Computed values

lone silver adatom on monolayer WSe2 by r²SCAN+rVV10 → nearest-neighbor Se distance at the saddle point of the minimum-barrier hop 2.80 angstrom, transition-state height above the clean surface's topmost atom, for the lowest-barrier hop 2.25 angstrom, Bader charge in the transition state (TS) of the easiest hop 0.10 e, abs(ms) of the adatom from Hirshfeld partitioning, saddle point of the lowest-barrier hop 0.60 μ_B